| formula | symmetry | case | theory | result | measured |
|---|---|---|---|---|---|
| RbSn₂As₂ (rubidium tin arsenide) | R-3m, No. 166 | - | r2SCAN+rVV10 | density 5.40 g/cm³; energy above competing phases 19 meV/atom; cohesive energy 3.14 eV/atom; states at Fermi level 0.35 per eV per atom | - |
| GaPO₄ | Pna2₁, No. 33 | - | HSE06 with spin-orbit coupling where it matters, over all directions | electron effective mass 0.58 electron masses | - |
| monoclinic AgO (110) | - | - | r2SCAN | surface energy 0.98 J/m² | - |
| V-Ru compound VRu₂ | Immm, No. 71 | - | r2SCAN | formation energy -0.03 eV per atom | - |
| Mg₂Hf₅O₁₂ (magnesium hafnium oxide) | P1, No. 1 | - | r2SCAN | volume 11.4 Å³ per atom | - |
| cubic PbTiO₃ | Pm-3m, No. 221 | - | r2SCAN+rVV10 | shear modulus 106 GPa; Young's modulus 270 GPa | PbTiO3 (P4mm): Young's modulus = 81 GPa (298 K) |
| Li₁₈Cd₁₁Sn₉SbHS₃₉ | P1, No. 1 | - | HSE06 | computed band gap 2.69 eV | - |
| Co-Rh compound CoRh₃ | Pm-3m, No. 221 | - | r2SCAN | volume 13.3 Å³ per atom | - |
| CoWTe₄ (cobalt tungsten telluride) | Pmn2₁, No. 31 | - | r2SCAN | volume 25.9 Å³ per atom | - |
| PbTiTeO₆ | P312, No. 149 | - | r2SCAN | density 6.27 g/cm³; energy above competing phases -23 meV/atom; cohesive energy 4.91 eV/atom | - |
| Ca₄Pb₄FeAl₃V₄O₂₄ | P-43m, No. 215 | - | HSE06 | volume 10.9 Å³ per atom | - |
| Be2GaSi2N5 | C2221 | (011) surface | r2SCAN | ionization energy 6.08 eV | - |